Pr2Br5 (P2_1/m), neutral Pr-site vacancy by r2SCAN+rVV10 (remark: 4f moments left out) => M_tot(with vacancy) − M_tot(pristine) 3 μ_B
Rh4Al3Sn2 (I4/mmm) by r²SCAN => volume 15.5 A^3/atom